formula, symmetry, system, functional, remark, result
Mg₃Pd₃Ga₂(001) slab, Cmcm, thickness t = 13.1 Å, PET-OMAD-S (machine-learned potential), -, γ_surf 1.10 J/m²
Al₄Zr₂TiO₁₂, R-3, -, MS1, doubtful: it includes the strain energy of another functional's geometry, excess enthalpy over a mechanical mixture of R-3 Al₄Ti₃O₁₂ and R-3 Al₄Zr₃O₁₂ 33.84 meV per atom
Fr₃KBr₄, Cmmm, -, DFT-r2SCAN, -, volume per atom 48.0 Å3/atom
TaMoN2, P-6m2, -, PET-OMAD-S (machine-learned potential), without LO-TO splitting, highest phonon wavenumber at q = 0 (without LO–TO splitting) 581 cm^-1